Relaxed structures from a DFT study of the gas-phase ligand exchange GaF3 + In(CH3)3 → Ga(CH3)F2 + In(CH3)2F

They can include metastable forms and fragments. Learned potentials proposed many of the starting structures.

The products' complex (3 C, 3 F, 1 Ga, 9 H and 1 In atoms, singlet), relaxed in ωB97X-D3(BJ):
17
pbc="F F F"
Ga -0.735 0.831 1.295
F -2.473 0.752 0.975
F -0.036 1.269 -0.408
F -0.18 -0.941 0.935
In 0.191 -0.763 -1.233
C -1.74 -1.116 -1.997
H -1.945 -2.193 -2.069
H -1.858 -0.665 -2.993
H -2.455 -0.653 -1.301
C 0.108 1.694 2.811
H -0.211 1.217 3.749
H 1.203 1.619 2.732
H -0.17 2.757 2.851
C 2.292 -0.938 -1.333
H 2.72 0.025 -1.65
H 2.673 -1.177 -0.329
H 2.616 -1.719 -2.035
